Simulation summary

wurtzite GaN, chromium on the gallium site, charge 0, spin 3/2, about C1 symmetry, nucleus: Ga with 4 N at 1.95 Å, 3.2 Å from the atom with the most spin by HSE06 (remark: the isotropic part lacks core polarization) → A_iso(⁶⁹Ga) 25.7 MHz, axial hyperfine coupling constant b of ⁶⁹Ga (with A∥ = a + 2b) 1.26 MHz